Compound & Space group & System & Method & Remark & Result \\
\hline
Mo$_4$S$_7$Te & P3m1 & neutral V$_{\mathrm{S}}$ (site 3 of 7), vs. pure elements, 36 atoms/cell & DFT (LDA) & doubtful: it includes the strain energy of another functional's geometry & E$_f$ 3.73 eV \\
K3In2Br5 & I4/mmm & (110) surface, 13.0 Å film & DFT (r2SCAN) & - & ionization potential 4.88 eV \\
Mo$_2$SSe$_2$Te & Cm & free-standing 2D crystal, layer number N = 1 & rVV10 & doubtful & harmonic average of the effective mass of holes over crystal directions 0.789 m₀ \\
RaS2 & C2/c & (010) surface, 7.2 Å film & hybrid DFT (HSE06) & - & computed band gap 2.52 eV \\
AgCu$_2$AuSn$_2$ & Cmcm & - & DFT-PBEsol & - & ΔH$_f$ -0.05 eV/atom \\
α-copper indium selenide & - & Ca$_{\mathrm{In}}$, 1/8 substitution & PET-OMAD-S (machine-learned potential) & - & ΔE$_{sub}$ -1.83 eV \\
(001) CaCo$_4$In$_6$ surface & I$\bar{4}$2m & slab thickness = 4.8 Å & hybrid DFT (HSE06) & - & DOS within ~0.2 eV of E$_F$ 0.319 states/eV per atom; spin polarisation near the Fermi level 33.73 %; largest local magnetic moment (spin contribution) 1.887 μB \\
Sc$_3$In$_7$ & P$\bar{1}$ & Hf$_{\mathrm{Sc}}$ (next to 10 In and 2 Sc), 1/9 substitution & DFT (r2SCAN) & - & cell parameter a 4.395 Å; lattice parameter b 6.309 Å; lattice parameter c 8.538 Å; average bond length at the dopant site (12 nearest neighbors) 3.164 Å; change in average atomic volume -0.511 % \\
Cs$_2$Pt$_3$Se$_4$ & Fmmm & P$_{\mathrm{Se}}$, 1/16 substitution & TASK & - & net μ$_{spin}$ per cell 0.998 μB; largest local magnetic moment (spin contribution) 0.169 μB \\
RbBeF3 & P212121 & (001) surface, 12.5 Å film & hybrid DFT (HSE06) & - & electron affinity χ 0.53 eV \\
(001) IrPt surface & I4$_1$/amd & slab thickness = 7.8 Å & DFT-PBEsol & doubtful & DOS within ~0.2 eV of E$_F$ 1.251 states/eV per atom \\
HfSeH$_2$ & R$\bar{3}$m & free-standing 2D crystal, layer number N = 1 & rVV10 & - & ionization potential 5.71 eV \\